Calculated properties

Within DFT-r2SCAN, CsMgH3 (R-3m) (temperature: 300) is found to have a r2SCAN Boltzmann-transport lattice thermal conductivity κl along the best-conducting direction at room temperature of 4.67 W/m·K, a Tr(κL)/3 of the isotopically pure material at room temperature (BTE, r2SCAN functional) of 4.72 W/m·K, a relative weight of four-phonon processes in the scattering of heat-conducting phonons at room temperature (r2SCAN Boltzmann transport) of 9.0 %, a mean free path above which phonons carry half of the heat at room temperature (Boltzmann transport, r²SCAN) of 81.9 nm, a κL along a at room temperature (BTE, r2SCAN) of 4.67 W/m·K and a lattice thermal conductivity along the b axis at room temperature (BTE, r2SCAN) of 4.67 W/m·K.
CaAs2O6 (P-31m) (temperature: 300) was studied in DFT-r2SCAN, where its r2SCAN Boltzmann-transport lattice thermal conductivity κl along the best-conducting direction at room temperature equals 21.67 W/m·K, its Tr(κL)/3 of the isotopically pure material at room temperature (BTE, r2SCAN functional) equals 17.19 W/m·K, its relative weight of four-phonon processes in the scattering of heat-conducting phonons at room temperature (r2SCAN Boltzmann transport) equals 3.7 %, its mean free path above which phonons carry half of the heat at room temperature (Boltzmann transport, r²SCAN) equals 34.6 nm, its κL along a at room temperature (BTE, r2SCAN) equals 21.67 W/m·K and its lattice thermal conductivity along the b axis at room temperature (BTE, r2SCAN) equals 21.67 W/m·K.